At the r²SCAN level, the PdNi₂(101̄0) surface (#164) (6.7 Å film) shows an E_vac − E_F of 4.69 eV.
According to HSE06, the Sc₃Ir₂Cu(100) surface (#65) (6.8 Å film) has an E_vac − E_F of 3.67 eV.